{"formula": "Ge7Si", "sg": "P3m1, no. 156", "case": "[11-20] axis strained uniaxially by -0.75%", "xc": "Tersoff (force field)", "E(ε) − E(0) [meV per atom]": 0.566, "tension-positive uniaxial stress [GPa]": -1.076}
{"formula": "Cr2O3", "sg": "R-3c", "case": "-2.25% uniaxial strain along [0001], other dimensions held", "xc": "rigid-ion Morse (force field)", "E(ε) − E(0) [meV per atom]": 5.575, "tension-positive uniaxial stress [GPa]": -8.156}
{"formula": "orthorhombic copper(II) selenide", "case": "[001] axis strained uniaxially by +0.75%", "xc": "PET-MAD-S 1.6 (machine-learned potential)", "E(ε) − E(0) [meV per atom]": 0.349, "tension-positive uniaxial stress [GPa]": 0.740}
{"formula": "Ge2SbAsTe5", "sg": "P3m1, no. 156", "case": "-1% isotropic strain within the (0001) plane", "xc": "rev-vdW-DF2", "E(ε) − E(0) [meV per atom]": 1.531, "mean in-plane stress σ∥ (positive = tensile) [GPa]": -0.844}
{"formula": "Zr5CuPb3", "sg": "P63/mcm", "case": "+0.5% biaxial strain in the (10-10) plane", "xc": "EAM (force field)", "E(ε) − E(0) [meV per atom]": -0.505, "mean in-plane stress σ∥ (positive = tensile) [GPa]": -0.546}
{"formula": "SnZn2GeO6", "sg": "R3, no. 146", "case": "-4.5% isotropic strain within the (0001) plane", "xc": "SevenNet-l3i5 (machine-learned potential)", "E(ε) − E(0) [meV per atom]": 53.99, "mean in-plane stress σ∥ (positive = tensile) [GPa]": -18.41}
{"formula": "GeSi2O6", "sg": "C222, no. 21", "case": "[001] axis strained uniaxially by -1.5%", "xc": "PBE+D3(BJ)", "E(ε) − E(0) [meV per atom]": 0.679, "tension-positive uniaxial stress [GPa]": -0.977}
{"formula": "Ti2CaBaO6", "sg": "P4/mmm, no. 123", "case": "[100] axis strained uniaxially by +0.75%", "xc": "MACE-MPA-0 (machine-learned potential)", "E(ε) − E(0) [meV per atom]": 0.494, "tension-positive uniaxial stress [GPa]": 1.678}
{"formula": "Ni2Ir2SiGe3", "sg": "Pm, no. 6", "case": "+3% (001) biaxial strain, out-of-plane dimension fixed", "xc": "PET-OMAD-S (machine-learned potential)", "E(ε) − E(0) [meV per atom]": 28.95, "mean in-plane stress σ∥ (positive = tensile) [GPa]": 10.31}
{"formula": "TlI (thallium iodide)", "case": "2D slab, +1.5% in-plane biaxial strain", "xc": "r²SCAN+rVV10", "E(ε) − E(0) [meV per atom]": 2.384, "average in-plane stress (tensile positive) [N/m]": 0.429}
{"formula": "AlGa3As4", "sg": "R3m, no. 160", "case": "uniaxially strained by +4.5% along [1-100], zero transverse strain", "xc": "PET-OMat-S (machine-learned potential)", "E(ε) − E(0) [meV per atom]": 16.93, "tension-positive uniaxial stress [GPa]": 4.881}
{"formula": "Cd2AgCCl", "sg": "P4/mmm, no. 123", "case": "strained +1.5% in shear between [100] and [001]", "xc": "PBEsol+D3(BJ)", "E(ε) − E(0) [meV per atom]": 0.268, "shear stress component [GPa]": 0.342}
{"formula": "InGaZnO4 (IGZO)", "sg": "R3m, no. 160", "case": "strained +3.38% in shear between [0001] and [1-100]", "xc": "PET-OMat-S (machine-learned potential)", "E(ε) − E(0) [meV per atom]": 2.606, "shear stress component [GPa]": 2.021}
{"formula": "HfPbLa2O6", "sg": "R-3, no. 148", "case": "-1.5% isotropic strain within the (0001) plane", "xc": "DFT (PBE)", "E(ε) − E(0) [meV per atom]": 6.574, "mean in-plane stress σ∥ (positive = tensile) [GPa]": -4.094}
{"formula": "Si7C4Ge3", "sg": "Imm2, no. 44", "case": "-3.6% isotropic strain within the (001) plane", "xc": "DFT (PBEsol)", "remark": "doubtful", "E(ε) − E(0) [meV per atom]": 25.85}
{"formula": "Bi2MnSr", "sg": "I-4m2, no. 119", "case": "[110] axis strained uniaxially by +0.75%", "xc": "MACE-MPA-0 (machine-learned potential)", "E(ε) − E(0) [meV per atom]": 0.242, "tension-positive uniaxial stress [GPa]": 0.344}
{"formula": "Ni4ZnO5", "sg": "Immm", "case": "+3% biaxial strain in the (001) plane", "xc": "rigid-ion Morse (force field)", "E(ε) − E(0) [meV per atom]": 18.68, "mean in-plane stress σ∥ (positive = tensile) [GPa]": 10.42}
{"formula": "CaTl2Si2", "sg": "P4mm", "case": "-1% biaxial strain in the (110) plane", "xc": "DFT (PBE)", "E(ε) − E(0) [meV per atom]": 1.207, "mean in-plane stress σ∥ (positive = tensile) [GPa]": -0.628}
{"formula": "Sr2HfZrO6", "sg": "P4/mbm", "case": "-1.2% biaxial strain in the (001) plane", "xc": "PET-OMAD-S (machine-learned potential)", "E(ε) − E(0) [meV per atom]": 3.623, "mean in-plane stress σ∥ (positive = tensile) [GPa]": -3.636}
{"formula": "HfVCN", "sg": "R3m, no. 160", "case": "-1.5% (0001) biaxial strain, out-of-plane dimension fixed", "xc": "SevenNet-l3i5 (machine-learned potential)", "E(ε) − E(0) [meV per atom]": 11.06, "mean in-plane stress σ∥ (positive = tensile) [GPa]": -11.59}
{"formula": "Sn2GeSi", "sg": "R3m", "case": "+2.4% biaxial strain in the (0001) plane", "xc": "GFN1-xTB (tight binding)", "E(ε) − E(0) [meV per atom]": 9.447, "mean in-plane stress σ∥ (positive = tensile) [GPa]": 2.283}
{"formula": "ZnMg3O4", "sg": "R-3m, no. 166", "case": "[0001] axis strained uniaxially by +1%", "xc": "PBE+D3(BJ)", "E(ε) − E(0) [meV per atom]": 0.819, "tension-positive uniaxial stress [GPa]": 3.045}
{"formula": "SnZrSe4", "case": "2D slab, -0.75% in-plane biaxial strain", "xc": "revPBE", "E(ε) − E(0) [meV per atom]": 1.058, "average in-plane stress (tensile positive) [N/m]": -0.527}
{"formula": "LaLuO3 (lanthanum lutetium oxide)", "sg": "P3m1, no. 156", "case": "-2.4% isotropic strain within the (0001) plane", "xc": "SevenNet-0 (machine-learned potential)", "E(ε) − E(0) [meV per atom]": 14.44, "mean in-plane stress σ∥ (positive = tensile) [GPa]": -6.715}
{"formula": "AlH3", "sg": "R-3c", "case": "+1% uniaxial strain along [0001]", "xc": "DFT-LDA", "E(ε) − E(0) [meV per atom]": 0.281, "tension-positive uniaxial stress [GPa]": 1.158}
{"formula": "Hf2TiO6", "sg": "C222, no. 21", "case": "strained +2.4% in shear between [100] and [010]", "xc": "DFT (PBE)", "E(ε) − E(0) [meV per atom]": 0.611, "shear stress component [GPa]": 0.359}
{"formula": "brookite TiO2", "sg": "Pbca", "case": "+2.4% biaxial strain in the (001) plane, other dimensions held", "xc": "DFT-LDA", "E(ε) − E(0) [meV per atom]": 18.11, "mean in-plane stress σ∥ (positive = tensile) [GPa]": 11.12}
{"formula": "Mg2Zn2S3Se", "sg": "P3m1", "case": "+0.8% biaxial strain in the (10-10) plane", "xc": "MACE-MPA-0 (machine-learned potential)", "E(ε) − E(0) [meV per atom]": 0.884, "mean in-plane stress σ∥ (positive = tensile) [GPa]": 0.772}
{"formula": "Ta2O5", "sg": "Cmmm", "case": "+3% uniaxial strain along [100], other dimensions held", "xc": "PET-OMat-S (machine-learned potential)", "E(ε) − E(0) [meV per atom]": 13.31, "tension-positive uniaxial stress [GPa]": 9.732}
{"formula": "MoCrBiAgO8", "sg": "I-4, no. 82", "case": "-3% (110) biaxial strain, out-of-plane dimension fixed", "xc": "DFT (PBE)", "E(ε) − E(0) [meV per atom]": 15.43, "mean in-plane stress σ∥ (positive = tensile) [GPa]": -6.341}
{"formula": "Al2GaInO6", "sg": "Cm, no. 8", "case": "-3% isotropic strain within the (010) plane", "xc": "PET-OMat-S (machine-learned potential)", "E(ε) − E(0) [meV per atom]": 21.03, "mean in-plane stress σ∥ (positive = tensile) [GPa]": -10.23}
{"formula": "GaYN2", "sg": "P3m1, no. 156", "case": "+2.4% (0001) biaxial strain, out-of-plane dimension fixed", "xc": "DFT (PBE)", "remark": "doubtful: it includes the strain energy of another functional's geometry", "E(ε) − E(0) [meV per atom]": -5.324}